First-principles data

With r²SCAN, we obtain for Fe2Co3Pd6Sn (#123) a G-modulus of 71 GPa and a Young's modulus of 188 GPa.
With r²SCAN+rVV10, we obtain for NaGaGe (#129) a formation energy per atom of -0.2 eV atom⁻¹.
Calculations on Ba2Al9 (#63) with r²SCAN yield a volume of 23 Å3/atom.
With r²SCAN, we obtain for CdIn4As4Te (#82) an ε_elec from r2SCAN of 12.30.
Calculations on TlO(OH) (#36) with r²SCAN+rVV10 yield a volumetric mass density of 8.08 g/cm^3, an energy relative to the most stable decomposition products of 30 meV atom⁻¹ and an atomisation energy per atom of 3.51 eV atom⁻¹.
With r²SCAN, we obtain for Nb4N5 (#87) a G-modulus of 170 GPa and a Young's modulus of 427 GPa.
With r²SCAN, we obtain for CuMgZnAlS4 (#82) a bulk modulus B_0 of 77 GPa.
With HSE06, as a correction to r²SCAN+rVV10, we obtain for the (001) BiNb6O10(AsO4)5 surface (#81) an E_vac − E_VBM (HSE06) of 10.47 eV and a HSE06 electron affinity of the most stable surface of 7.53 eV.
With r²SCAN, we obtain for the (100) InV2O5 surface (#63) a surface energy σ of 1.1 J m-2.
With PET-MAD corrected by r²SCAN, we obtain for norsethite barium magnesium carbonate (#166) (temperature: 1620) a maximum minus minimum axial CTE (300–1620 K, MD with a DFT-corrected MLIP) of 37.8 10⁻⁶/K.
With r²SCAN, we obtain for Sr5Si3F (#140) a bulk modulus B_0 of 39 GPa.
Calculations on Pr2Te3O12 (#164) with HSE06 (remark: 4f levels left out) yield a calculated energy gap of 4.1 eV.